{"formula": "CaZrF₆", "sg": "Cmme", "case": "Ca_Zr×, 32-atom cell", "xc": "r2SCAN+D3(BJ)", "remark": "doubtful: the cell's symmetry or starting geometry may have kept it from a lower structure", "largest spin moment on one atom [μB]": 0.305}
{"formula": "Mg₂Fe₃P", "sg": "R-3m", "xc": "HSE06", "remark": "not the ground state", "largest spin moment on one atom [μB]": 2.756}
{"formula": "NaHoS₂", "sg": "R-3m", "xc": "HSEsol", "remark": "not the ground state", "largest spin moment on one atom [μB]": 3.952}
{"formula": "MoTlOI₄", "sg": "P1", "xc": "LDA", "remark": "not the ground state; doubtful: the moment doesn't fit the electron count, so bands are partly filled on this k-mesh", "largest spin moment on one atom [μB]": 0.676}